Simulation summary

At the r²SCAN+rVV10 level, C12H12CdCl2N2 [C2/c] shows a field gradient Vzz (N) of -7.69 ×10²¹ V/m², a field gradient's asymmetry (N) of 0.17, a quadrupole coupling size (N) of 3.80 MHz, a highest NQR line (N) of 3.01 MHz, a field gradient Vzz (Cd) of 8.13 ×10²¹ V/m² and a field gradient's asymmetry (Cd) of 0.29. According to r²SCAN, rhombohedral Ti3Pd2Al2 [No. 166] has a field gradient Vzz (Pd) of 3.85 ×10²¹ V/m², a field gradient's asymmetry (Pd) of 0.00, a quadrupole coupling size (Pd) of 61.4 MHz, a highest NQR line (Pd) of 18.4 MHz, a field gradient Vzz (Al) of 1.88 ×10²¹ V/m² and a field gradient's asymmetry (Al) of 0.00.